1. In4Ga3Te6Se in P-1: r²SCAN density of electronic states g(E) within roughly 0.4 eV on either side of the Fermi level 0.430 states/eV per atom
2. SrCaSiGeN2 in Pm, No. 6: HSE density of electronic states g(E) within roughly 0.4 eV on either side of the Fermi level 0.157 states/eV per atom
3. MnFeZrSi2 in I-4m2, No. 119: r²SCAN density of electronic states g(E) within roughly 0.4 eV on either side of the Fermi level 0.440 states/eV per atom, spin polarisation near the Fermi level 18.67 %, largest on-site spin moment 2.845 μB
4. Y4In2O in P21/m, P substituting for O, 1 in 4: LDA density of electronic states g(E) within roughly 0.4 eV on either side of the Fermi level 0.752 states/eV per atom
5. NaZnSb (sodium zinc antimonide) in P4/nmm, No. 129, neutral Na self-interstitial, biaxial ε∥ = -1.5% on (001), 24 atoms/cell: GGA-PBEsol density of electronic states g(E) within roughly 0.4 eV on either side of the Fermi level 0.165 states/eV per atom
6. CaYNi2As2 in P63/mmc, No. 194, neutral Y monovacancy, cell size N_atoms = 36: HSE density of electronic states g(E) within roughly 0.4 eV on either side of the Fermi level 0.370 states/eV per atom
7. SrGaSi in I41md, No. 109: OFR2 density of electronic states g(E) within roughly 0.4 eV on either side of the Fermi level 0.424 states/eV per atom
8. TiRuRhIn in F-43m, No. 216, neutral Ti-on-In antisite, cell size N_atoms = 32: r²SCAN density of electronic states g(E) within roughly 0.4 eV on either side of the Fermi level 0.411 states/eV per atom
9. CoTl2GeO6 in R3, No. 146, Pb substitutional on Tl (site 2 of 2), 1 out of 8: r²SCAN (remark: doubtful: two programs disagree under PBEsol) density of electronic states g(E) within roughly 0.4 eV on either side of the Fermi level 0.211 states/eV per atom, spin polarisation near the Fermi level -82.42 %, total spin moment ms of the cell 13 μB
10. Pt3Se4Te2 in R3, No. 146, Br substitutional on Te (site 2 of 2), 1 out of 8: HSE06+D3(BJ) density of electronic states g(E) within roughly 0.4 eV on either side of the Fermi level 0.237 states/eV per atom
11. Cu2GaAl3 in P-4m2, No. 115, neutral Al monovacancy (site 3 of 3), cell size N_atoms = 48: GGA-PBEsol density of electronic states g(E) within roughly 0.4 eV on either side of the Fermi level 0.337 states/eV per atom
12. TiNb2Ge6 in C222, No. 21, neutral Ge monovacancy (next to 5 Ge, 4 Nb and 1 Ti), cell size N_atoms = 36: r²SCAN density of electronic states g(E) within roughly 0.4 eV on either side of the Fermi level 0.372 states/eV per atom